First-principles data

| Formula | Case | Functional | Remark | Result |
|---|---|---|---|---|
| reaction Ir(EtCp)(cod)* → Ir(cyclo[CCH2CH2CHCHCH2CH2CH])(EtCp)* + H* on Si-terminated IrSi(011) (axes b < a < c) | cod: 1,5-cyclooctadiene | harmonic transition-state theory on RPBE//rev-vdW-DF2 | the barrier may be too low, as DFT didn't follow the whole path; the barrier may be far too high, as the path may not begin at the reactant's lowest pose; the reactant is unbound in this method, so this means little | lg(k_fwd/s⁻¹) at 200 °C 12.8; lg(k_fwd/s⁻¹) at 300 °C 12.8; lg(k_fwd/s⁻¹) at 400 °C 12.8 |
| gaseous RuOBr⁻ | quintet, anion of: bromooxoruthenium | ωB97X-D3(BJ) | - | harmonic vibrational wavenumber (mode 1 of 4, in increasing order) 95 1/cm; harmonic vibrational wavenumber (mode 2 of 4, in increasing order) 97 1/cm; harmonic vibrational wavenumber (mode 3 of 4, in increasing order) 207 1/cm; harmonic vibrational wavenumber (mode 4 of 4, in increasing order) 851 1/cm |
| clean Ru(0001) | reaction Ru(chd)(CO)3 → Ru(chd)(CO)2* + CO* (Ru(chd)(CO)3 = tricarbonyl(1,3-cyclohexadiene)ruthenium) at a full inhibitor layer of butanethiol (bound by BuSH → C4H9S* + ½ H2; 5.7 per nm²), less one molecule per cell,, 1.57 nm² cell, gas at 10 Pa | transition-state theory on r2SCAN+rVV10 | not checked against measurements; from a constrained structure, not a true saddle; other bonds change too; the inhibitors move aside, over an unknown barrier; the top may be a constrained point on the way into the layer; with estimated vibrations | log10 of the net rate per site in s⁻¹ at 150 °C, ignoring competing reactions -13.5; log10 of the net rate per site in s⁻¹ at 250 °C, ignoring competing reactions -11.6; log10 of the net rate per site in s⁻¹ at 350 °C, ignoring competing reactions -10.3 |
| polar orthorhombic (Pca21) ZrO₂ with Mg on 3.12% of the cation sites and compensating vacancies on 1.56% of the O sites | clamped to the polar phase's (001) plane at +2% biaxial strain, in its own lowest orientation, one quasi-random Zr31MgO63 cell | DFT-r2SCAN | not checked against measurements | energy referenced to the polar Pca21 film -13.3 meV per formula unit |
| Ni-terminated δ-Ni₂Si(100) with In substituted for one Si atom 0.6 Å below the surface | axes b < a < c, In relaxes off the site | rev-vdW-DF2 | this method missed its lab check on pure metals; run without spin, though it may be magnetic | E_seg (vs. equivalent site 3.5 Å deep, negative when this site is preferred) -1.00 eV |
| amorphous AlN | one H2 molecule, at one cell's bottleneck, in a ring of 3 Al and 3 N atoms, centred 1.63 Å from the nearest atom of the undisturbed glass, closest contact H to N 1.67 Å | rev-vdW-DF2 on r2SCAN+rVV10 geometries | not checked against measurements; a learned potential made the glass; for the intact gas, which may also react with the glass | permeation energy barrier ΔE_perm (top of the easiest pathway through the glass, with the free gas as zero) 4.85 eV; diffusion barrier (highest point on the lowest-barrier path through the glass, relative to the lowest-energy site) 4.24 eV |
| hcp Cd | - | RPBE + Boltzmann transport with electron-phonon scattering | the phonons aren't converged | ρ_a(295 K), phonon-limited 15.8 μΩ·cm; electrical resistivity due to phonon scattering at 295 K, current along c 29.5 μΩ·cm; phonon-limited electrical resistivity at 295 K from the direction-averaged conductivity 18.7 μΩ·cm; electron mean free path λ at 295 K, from the ρλ product and the phonon-limited resistivity 5.92 nm |
| methylated amorphous SiO2 (a model of SiOCH), with 2.8 Si-CH3 and 1.4 OH per nm² | reaction [C2H3O2]* + Ru(EtCp)2 → EtCp* + [C2H3O2]Ru(EtCp) (Ru(EtCp)2 = bis(ethylcyclopentadienyl)ruthenium) at a full inhibitor layer of acetic acid (bound by AcOH + OH* → C2H3O2* + H2O; 0.7 per nm²), 1.45 nm² cell, gas at 10 Pa | transition-state theory on rev-vdW-DF2//r2SCAN+rVV10 | not checked against measurements; a higher saddle may lie on the way; from a constrained structure, not a true saddle; one patch of a glass that a learned potential made; the slab may have a lower form; with estimated vibrations | log10 of the net rate per site in s⁻¹ at 150 °C, ignoring competing reactions -29.7; log10 of the net rate per site in s⁻¹ at 250 °C, ignoring competing reactions -24.2; log10 of the net rate per site in s⁻¹ at 350 °C, ignoring competing reactions -20.5 |
| wurtzite GaN with In on 16.7% of the cation sites | stress-free, one quasi-random Ga40In8N48 cell, single domain | DFT-HSE06 | not checked against measurements | piezoelectric stress constant e33 0.85 C/m²; piezoelectric stress constant e31 -0.45 C/m²; piezoelectric stress constant e15 -0.32 C/m²; effective e31 of a clamped film -0.68 C/m² |
| rupture of the Si–N linkage of Si(OH)₃–NH₂ (a molecular model of silicon nitride) by HF and H₃O⁺ acting together in water | 3 further explicit waters, etchant at 1 mol/L, its parts already together, associative path | ωB97M-V/C-PCM//B3LYP-D4 | this method missed its lab check | ΔG of the reactant complex vs. separated reactants (25 °C) -32.9 kJ mol⁻¹; G(TS1) − G(separated reactants) for Si–F bond formation with H transfer at 25 °C -20.9 kJ mol⁻¹; ΔG of the adduct intermediate with respect to the separate reactants at 25 °C -62.8 kJ mol⁻¹; free energy of the second transition state (Si–N bond breaking and hydrogen transfer) with respect to the isolated reactants at 25 °C -37.1 kJ mol⁻¹; relative Gibbs energy of the post-reaction complex (25 °C, separated reactants as zero) -123.2 kJ mol⁻¹ |
| the gas-phase dissociative electron attachment e⁻ + SnMe(OH) → SnMe + OH⁻ | - | PBE0-D3(BJ)//ωB97X-D3(BJ) | not checked against measurements | thermochemical reaction threshold ΔE(0 K) 2.23 eV |
| gaseous InH3(NHMe2) | name: (dimethylamine)trihydridoindium | ωB97M-V//ωB97X-D3(BJ) | - | contribution of hydrogen 1s atomic orbitals to the molecular orbital that loses an electron on vertical ionization 67 %; contribution of indium 5p atomic orbitals to the molecular orbital that loses an electron on vertical ionization 28 %; RMS radius of the vertically ionized orbital 1.8 Å |
| Si–O bond cleavage in SiH₃–OSiH₃ (HSQ cluster model) by OH⁻ in aqueous solution | 3 further explicit waters, etchant at 1 mol/L, associative path | ωB97M-V/C-PCM//B3LYP-D4 | this method missed its lab check; the change with temperature is unreliable; rough, as its top isn't a saddle | log10 of the per-bond transition state theory rate in s⁻¹ at 80 °C in 1 M etchant 5.3 |
| BH₃ on an a-HfO₂ surface with an OH density of 6.7 nm⁻² | coverage 0.84 per nm², intact | rev-vdW-DF2//r2SCAN+rVV10 | not checked against measurements; one small patch, and a learned potential made the glass | adsorption energy referenced to half a gas-phase B₂H₆ molecule -0.74 eV |
| NH3 adsorbed on Si-terminated Mo5Si3(110) | - | r2SCAN+rVV10//rev-vdW-DF2 | the same calculation in rev-vdW-DF2 missed its lab check on binding energies | harmonic-oscillator adsorption free energy at 10 Pa, 200 °C 0.14 eV; harmonic-oscillator adsorption free energy at 10 Pa, 300 °C 0.36 eV; harmonic-oscillator adsorption free energy at 10 Pa, 400 °C 0.58 eV |
| HfO₂ on InGa₃Zn₂O₈ (both amorphous) | mean line of the regular Zn atoms inside the amorphous InGa3Zn2O8 in a stack | PBEsol ΔSCF on HSE06 geometries | one small model of the interface | Zn 2p3/2 core-electron binding energy (CEBE) relative to E_v of amorphous InGa₃Zn₂O₈, after one-point calibration to experiment 1019.91 eV |
| single Cu adatom on W(110) with 0.25 ML Ti substituted into the top layer | - | r2SCAN+rVV10 | the added element's arrangement is assumed | shortest distance to an W atom at the most stable adsorption site 2.54 Å; adsorption height at the most stable site, measured from the clean surface's topmost atom 1.79 Å; Bader charge at the most stable site -0.31 e; adatom local spin magnetic moment, magnitude, by Hirshfeld analysis at the energetically most favorable site 0.00 Bohr magnetons |
| 4H-SiC | Cu_Si, on the hexagonal site of Si, net spin 1 μB at charge -2 and 0 μB at charge -3 | DFT-HSE06 | - | mass-weighted lattice relaxation ΔQ between the -2 and -3 charge states 0.53 amu^½ Å; ΔR_max between charge states -2 and -3 0.05 Å |
| transition state of the gas-phase abstraction Ir(EtCp)(cod) + H → Ir(cyclo[CH2CH2CHCHCH2CHCHCH])(EtCp) + H2 | doublet path; cod: 1,5-cyclooctadiene | ωB97X-D3(BJ) | - | absolute frequency of the imaginary mode 1317 1/cm; sum of Hirshfeld charges on the atoms of the first reactant 0.05 e; net unpaired spin population on the atoms from the first reactant 0.54 |
| clean TiN(100) versus amorphous SiO₂ with a surface OH density of 4.1 per nm² | initial uptake of Mo(C6H6)2 after the inhibitor aniline (100 Pa; a layer with a one-molecule gap in each cell wherever it stays), precursor at 10 Pa | transition-state theory on rev-vdW-DF2//r2SCAN+rVV10 (no better than guessing on published processes) | this method missed its lab check on sticking probabilities; first steps on ideal surfaces, not a film's selectivity; one patch of a glass that a learned potential made; the limits are for a further step that takes 1 s or no time; the slab has a lower form; this approach missed its lab check on selectivity; uptake on SiO2 may be too low; uptake on TiN(100) is rough | lower-bound estimate of the decadic logarithm of the uptake-rate ratio of TiN(100) to SiO₂ at 150 °C -4.6; lower-bound estimate of the decadic logarithm of the uptake-rate ratio of TiN(100) to SiO₂ at 250 °C -3.6; lower-bound estimate of the decadic logarithm of the uptake-rate ratio of TiN(100) to SiO₂ at 350 °C -2.9; upper limit of log10 of the uptake rate on TiN(100) over that on SiO₂ at 150 °C -1.1; upper limit of log10 of the uptake rate on TiN(100) over that on SiO₂ at 250 °C 1.8; upper limit of log10 of the uptake rate on TiN(100) over that on SiO₂ at 350 °C 3.8 |
| clean surface of InGaZnO₄ in the amorphous phase | Cl atom (in Cl5Si2; bonded to Si; one of 4 alike) of reacted Si2Cl6 (split into Cl5Si2 (on O and Zn) and Cl (on Ga)), coverage 0.86 per nm² | PBEsol ΔSCF on r2SCAN+rVV10 geometries | not checked against measurements; one small patch, and a learned potential made the glass; other products may be lower | ΔE_B(Cl 2p3/2) relative to Si-bonded Cl in Si₂Cl₆ gas -0.87 eV |
| the gas-phase dissociative ionization e⁻ + Sb(vinyl)Cl2 → Sb(vinyl)Cl⁺ + Cl + 2 e⁻ | - | CCSD(T)//ωB97X-D3(BJ) | not checked against measurements | thermochemical reaction threshold ΔE(0 K) 11.12 eV |
| Si-H cleavage by H2O(l) in Si(SiH₃)₃-H (cluster model for Si) | 3 further explicit waters, in pure water, associative path | PBE0-D3(BJ)/SMD//B3LYP-D4 | this method missed its lab check | Gibbs free energy barrier at 25 °C (largest rise from the reactants or any preceding minimum) 131.3 kJ mol⁻¹; lg(k/s⁻¹) per bond from Eyring theory in pure H2O at 25 °C -10.2 |
| Al(CH₃) adlayer on the Al/Co-terminated CoAl(110) surface | 0.91 nm² cell | rev-vdW-DF2 | the program warned about an electronic state | work function for an areal density of 5.5 adsorbates per nm² 4.30 eV; mean Bader charge per adsorbate at 5.5 per nm² 0.93 e |